{"formula": "a-InGaZnO (In:Ga:Zn = 5:1:6)", "case": "O atom (bonded to 2 In and 2 Zn; 3.25 Å from the defect) at interstitial H (charge -1; as H on metal; nearest metals Zn at 1.6 Å, Zn at 1.7 Å, In at 3.1 Å, In at 3.4 Å and Zn at 3.4 Å)", "xc": "r2SCAN meta-GGA", "remark": "not checked against measurements; a learned potential made the glass; usually not the lowest form at this charge; includes a lasting rearrangement of the glass; without the cell's charged background, about 0.2 eV higher per unit of positive charge; with the core hole its sign may differ", "initial-state O 1s core-level shift (CLS) from the mean O binding energy in the defect-free film [eV]": -0.25, "O 1s binding energy shift without final-state effects, relative to the same atom in the absence of the defect [eV]": 0.10}
{"formula": "a shorted capacitor of wurtzite Al0.67Sc0.33N (0001) between Mo(110) electrodes", "case": "8 cation planes thick, ordered alloy with zigzag chains of the rarer cation, bcc Mo strained to fit the film, abrupt single-domain model, with 1/3 N removed for each outermost cation at its top interface, at the bottom electrode", "xc": "PBEsol with a finer k-mesh on r2SCAN+rVV10 geometries", "remark": "the same calculation in r2SCAN+rVV10 missed its lab check; includes any change in the interface's bonding", "ferroelectric modulation of the electron barrier height (polarisation away from minus towards the electrode) [eV]": -0.36}
{"formula": "O vacancy near the interfaces of HfO2 over SiO2 on Si(001)", "case": "interface 3, second contact of SiO2 with HfO2, 0.4 Å into a-SiO2, Hf/Si coordination 2/1", "xc": "TASK", "remark": "one site in one model; shallow levels aren't counted", "stable charge q for EV ≤ EF ≤ EC of Si [e]": 0.00}
{"formula": "F diffusion along the Σ = 5 symmetrical [001] tilt boundary on the (210) plane in body-centred cubic W", "xc": "r2SCAN meta-GGA", "remark": "this method missed its lab check", "Q ∥ [001] (incl. any defect formation) [eV]": 0.81, "Q ∥ [1-20] (incl. any defect formation) [eV]": 2.29, "change in diffusion activation energy from bulk to boundary (direction of lowest activation energy) [eV]": -0.15, "minimum Qgb plus segregation energy, relative to lattice diffusion [eV]": -3.59}
{"formula": "bare (111)-oriented Rh", "case": "band of the antisymmetric deformation of CH3 bonded to Al (mixed with the antisymmetric deformation of CH3 bonded to Al and Rh; 2 modes per cell) at the reacting site before the step Cl* + AlMe2* → AlMe2Cl (earlier: AlMe2Cl monomer dissociates at its bond to Cl), simulation cell of 1.0 nm²", "xc": "DFT (PBEsol)", "remark": "not checked against measurements", "IR intensity per cell with the field normal to the surface [km/mol]": 0.0}
{"formula": "unsupported 6-cation-layer ZrO2 (101) slab cleaved from the tetragonal P42/nmc phase", "case": "indexed with a = 3.6 Å, b = 3.6 Å, c = 5.2 Å, no adsorbates, Ba-doped in the second cation layer, 1 Ba on Zr sites and 1 O vacancy per 45 Å² cell", "xc": "r2SCAN+rVV10", "remark": "not checked against measurements", "solution energy per Ba, taking up rock-salt BaO and giving off monoclinic ZrO2 [eV per Ba]": 0.265, "doping-induced shift of the dopant-side vacuum level relative to the far-side vacuum level [eV]": -0.56}
{"formula": "bare (110)-oriented Mo", "case": "band of the antisymmetric deformation of CH3 bonded to Mo and Si (the higher in wavenumber of 2 such; 2 modes per cell) at the reacting site after the step SiHMe3 → SiMe3* + H*, simulation cell of 1.1 nm²", "xc": "r2SCAN+rVV10", "remark": "such values missed their lab check in r2SCAN+rVV10; the product may have lower forms", "position of the band's lowest-lying mode in the harmonic approximation [cm-1]": 1449, "maximum harmonic wavenumber among the band's modes [cm-1]": 1456}
{"formula": "CHCHCHC adsorbed on Ir(111) precovered with 5.8 O per nm²", "case": "1.03 nm² cell", "xc": "rev-vdW-DF2", "remark": "this method missed its lab check on clean surfaces", "formation energy (reference species: CH4(g), H2(g)) [eV]": 4.18, "adsorption energy relative to that on the clean surface (positive = destabilized) [eV]": 0.64}
{"formula": "initially bare cubic TaN(100), after adsorbing 7.8 H per nm²", "case": "0.77 nm² cell", "xc": "r2SCAN+rVV10", "remark": "a rebuilt layer, which a real surface needn't reach; from a provisional projection; r2SCAN+rVV10's magnetism here may be an artefact; the starting surface has a lower form", "average ICOHP per intact N–Ta backbond prior to modification, for raised surface N coordinated to 2 added H [eV]": -3.30, "bond-averaged ICOHP after modification between a lifted surface N bound to 2 added H and the Ta neighbours to which it is still back-bonded [eV]": -4.18}
{"formula": "O vacancy near the interface of nitrided SiO2 on 4H-SiC(11-20)", "case": "0.6 Å into the amorphous SiO2 from interface 1, at a site bonded to 2 Si, Fermi level at the VBM of 4H-SiC, against O2 molecules", "xc": "HISS", "remark": "one site in one model; the defect moves or rebonds away from this site; not checked against measurements", "E_f (q = -2) [eV]": 15.38}
{"formula": "AlN (aluminum nitride)", "case": "S_N–Hf_Al, charge state 0, S = 1, approximately C_3v symmetry", "xc": "r2SCAN on HSE06 geometries", "spin population summed over all Al atoms [electrons]": 0.49, "spin population summed over all Hf atoms [electrons]": 0.89, "spin population summed over all N atoms [electrons]": 0.43, "spin population summed over all S atoms [electrons]": 0.18}
{"formula": "Ti2N", "sg": "P42/mnm", "case": "interstitial Br, most stable site, Br taken from Br2 gas", "xc": "r2SCAN+rVV10 on rescaled r2SCAN geometries", "remark": "not checked against measurements", "E_sol (no ZPE) [eV]": 3.65, "ΔE_sol (with r2SCAN ZPE correction) [eV]": 3.68}
{"formula": "amorphous SiO2 with 4.1 OH per nm²", "case": "band of the rock of CH3 bonded to N (mixed with the rock of CH3 bonded to C; the higher in wavenumber of 2 such; 3 modes per cell) at the reacting site before the step O-H* + O-Hf(NEtMe)3* → (O)2Hf(NEtMe)2* + HNEtMe (earlier: Hf(NEtMe)4 binds at O-H and loses NEtMe as HNEtMe), 1.5 nm² cell", "xc": "rev-vdW-DF2", "remark": "not checked against measurements; one small patch, and a learned potential made the glass", "IR intensity per cell with the field normal to the surface [km/mol]": 18}
{"formula": "InN (indium nitride)", "case": "Fe_i, charge state +2, 4 unpaired electrons", "xc": "HSE06 hybrid DFT", "on-site IFC of Fe (softest axis) [eV/Å²]": 8.2, "intermediate principal value of the onsite force-constant tensor Φii of the iron atom [eV/Å²]": 16.4, "on-site force constant of Fe along the stiffest direction [eV/Å²]": 16.4}
{"formula": "bare WC(0001), ending in W", "case": "ordered monolayer of the phosphonic acid C8H19O3P (R-PO(OH)2 → RPO3H* + ½ H2, R = octyl), molecular coverage 3.42 nm⁻², 1 per periodic cell", "xc": "r2SCAN+rVV10 on rev-vdW-DF2 geometries", "remark": "this kind of calculation missed its lab check; such changes were mostly too negative", "ΔWF upon coating [eV]": -2.72}
{"formula": "Ru(0001) with a (2×2) O adlayer at quarter-monolayer coverage in hcp hollows", "case": "band of the symmetric N-C stretch of CH3 bonded to N (one mode per cell) at the reacting site after the step SiMe3(NMe2) → SiMe3* + NMe2*, simulation cell of 1.0 nm²", "xc": "rev-vdW-DF2", "remark": "the product may have lower forms", "avg. bond length (stretching bonds) [angstrom]": 1.470}
{"formula": "Co(0001) (clean surface)", "case": "ordered monolayer of the thiol C12H10S (R-SH → RS* + ½ H2, R = biphenyl-4-yl), molecular coverage 3.81 nm⁻², 2 per periodic cell", "xc": "optB88-vdW on rev-vdW-DF2 geometries", "remark": "not checked against measurements; uncertain by about 0.2 μB", "change in slab spin moment due to the molecular overlayer (ferromagnetic state) [μB per molecule]": -0.6}
{"formula": "ordered Ga0.25Al0.75P", "sg": "No. 215", "case": "Ag_i, ordered alloy, elemental reference states for all atomic chemical potentials", "xc": "r2SCAN with HSE06 band edges", "remark": "a lower state may be missing; not checked against measurements", "formation energy for EF in the middle of the band gap [eV]": 2.15, "stable charge state q at midgap EF [e]": 1}
{"formula": "surface reaction CCCC(CF3)O* → CCCC(CF2)O* + F* over θ-CuAl2(101) (Al/Cu termination)", "xc": "rev-vdW-DF2", "remark": "the surface itself rearranges", "length of the breaking C-F bond in the transition state [angstrom]": 1.61, "modulus of the imaginary harmonic frequency of the transition structure on a rigid slab [cm-1]": 399, "q_Bader(ads) at the TS [e]": -2.50, "change in forward activation energy on including zero-point energy [eV]": -0.06}
{"formula": "cubic indium oxide", "case": "Au_In, 6-fold O-coordinated In site, mean distance 2.18 Å, total magnetic moment 1 μB for q = +1 and 0 μB for q = 0, metastable configuration for q = 0", "xc": "HISS + one-dimensional multiphonon theory with HSE06 coupling", "remark": "one charge is never the lowest (negative U); the host also self-traps holes; such values missed their lab check badly, and real capture can be far faster", "direct non-radiative multiphonon capture cross-section for holes at 300 K, defect initially in charge state 0 [cm²]": 1.1e-16}
{"formula": "gas-phase dissociative electron attachment e⁻ + ZrH(iPr)3 → Zr(iPr)3 + H⁻", "xc": "r2SCAN-D4//ωB97X-D3(BJ)", "remark": "not checked against measurements", "reaction threshold energy from thermochemistry at 0 K [eV]": 2.49}
{"formula": "cassiterite (tin dioxide)", "case": "Ta_Sn–Al_Sn, charge +1, spin 1/2, about Cs symmetry, nucleus: Sn with 6 O at 2.05 to 2.10 Å, 4.64 Å from the atom with the most spin, mean of 2 alike", "xc": "r2SCAN on HSE06 geometries", "spin-up minus spin-down electron count in the atom's Voronoi cell [electrons]": -0.001}
{"formula": "monoclinic HfO2(001) after amination, with bridge-bonded NH2 at 3.8 nm⁻² and bridge-bonded OH at 3.8 nm⁻²", "case": "surface Hf atom (bonded to 5 O and N, and to O of the adsorbate; 1.2 Å below the adsorbate-free surface's top heavy atom) beside intact adsorbed CO2, coverage 0.95 × 10¹⁴ cm⁻²", "xc": "HSE06 ΔSCF on r2SCAN+rVV10 geometries", "remark": "its lab check passed, but had no case like this; the surface is metastable, as it has a lower form; its calibration, in a metal, may not carry over; at best metastable, as a reacted form is lower; less sure for a transition metal in a compound", "Hf 4f7/2 binding energy (referenced to the vacuum level of the adsorbate-free surface, calibrated to one measured line) [eV]": 20.85}
{"formula": "cubic yttrium oxide", "sg": "No. 206", "case": "Zr_Y–Al_Y, most favourable atomic arrangement for each defect charge", "xc": "HSE06 hybrid DFT", "remark": "the supercell may bias an open shell's anisotropy; not checked against measurements", "lower bound over defect orientations of the formation energy change per unit tensile biaxial strain in the (001) plane, charge +2, Fermi level at VBM [meV/%]": 145, "largest (most positive) strain derivative of the formation energy among defect orientations, (001) biaxial tension, charge state +2, Fermi level at the valence band maximum [meV/%]": 190, "strain derivative of the defect formation energy for uniaxial stress along [110] (tensile strain positive), charge state +2, EF at the VBM, minimum over defect orientations [meV/%]": 44, "strain coefficient of the formation energy (tension positive) for uniaxial loading along [110] with free lateral relaxation, most positive over orientations, charge +2, Fermi level at EV [meV/%]": 88}